Calculated properties

[r²SCAN+rVV10] clean iridium (111) surface, reaction MoO2Cl* → MoO2* + Cl* (further dissociation; following MoO2Cl2 → MoO2Cl* + Cl*; the grafted Mo is bonded to three Ir of the surface), 1.02 nm² cell (remark: not checked against measurements): reaction energy = 0.46 eV, reaction energy for forming the product at the most favourable site found = 0.40 eV
[optB88-vdW//r²SCAN+rVV10] Mo(110) (clean surface), reaction AcOH → C2H3O* + O* + H* (in which further bonds part too; AcOH = acetic acid), 1.12 nm² cell (remark: not checked against measurements; other bonds change too): energy change of reaction from isolated reactants to adsorbed products = -4.04 eV
[rev-vdW-DF2] reaction NH3* + I* → NH2* + HI* on the Al/Sc-terminated Al3Sc(111) surface (remark: not checked against measurements): ΔrE for separately adsorbed species = 1.40 eV
[optB88-vdW//r²SCAN+rVV10] Cu(111) (clean surface), reaction [C4H9S]* + Zr(NMe2)4 → NMe2* + [C4H9S]Zr(NMe2)3 (Zr(NMe2)4 = tetrakis(dimethylamido)zirconium) at a full inhibitor layer of butanethiol (bound by BuSH → C4H9S* + ½ H2; 6.1 per nm²), less one molecule per cell,, 1.48 nm² cell (remark: not checked against measurements; a surface atom is drawn up, over an unknown barrier; the separated products may be too high): net reaction energy with reactants and products at infinite separation = 1.69 eV